Calculated properties

1. GaAlNAs (Cc): DFT-PBEsol (remark: doubtful) static dielectric constant 14.6
2. CaZrP2O8 (C2/m): DFT-PBEsol static dielectric constant 16.1
3. calcium pyroniobate (C2/m): r²SCAN+D3(BJ) static dielectric constant 10.9 [experiment: Ca2Nb2O7 (monoclinic, P21): static permittivity = 45 (constant strain, 11 component)]
4. NaLiPdF6 (P312): DFT-r2SCAN static dielectric constant 4.7
5. KSrRhH6 (F-43m), (110) in-plane biaxial strain of +3%, no out-of-plane cell relaxation: r²SCAN+D3(BJ)-ATM static dielectric constant 8.4
6. Ga5N3O3 (Pmm2): DFT-r2SCAN static dielectric constant 9.0
7. scheelite SrWO4 (I41/a), -1.5% uniaxial strain along [110]: DFT-PBEsol static dielectric constant 9.5 [experiment: unstrained SrWO4 (I41/a): static permittivity = 7.9 (ceramic, microwave frequency)]
8. SrInO6I (P312): r²SCAN+D3(BJ)-ATM static dielectric constant 8.8